Crystal & Space group & Case & Method & Specific surface energy [J/m^2] \\
\hline
La3AlC(1 1 0) slab & Pm-3m, cubic & - & r²SCAN+rVV10 & 0.9 \\
Mn3FeGe2 & Cm & (101) surface & r2SCAN & 1.2 \\
Sc5ZrN4(1 1 -2) slab & C2/m, monoclinic & - & r²SCAN+rVV10 & 1.6 \\
Pd7Au4Cd & P-1 & (001) surface & RPBE & 0.8 \\
Zr2CuGe4(1 5 1) slab & Cmcm, orthorhombic & - & r2SCAN & 1.5 \\
YNiSb(3 1 0) slab & F-43m, cubic & treated as non-magnetic & r2SCAN & 1.4 \\
Cs4MgF6(12-32) slab & R-3c, rhombohedral & - & r²SCAN+rVV10 & 0.4 \\
Hf3GaC & Cmcm & (011) surface & r2SCAN & 2.1 \\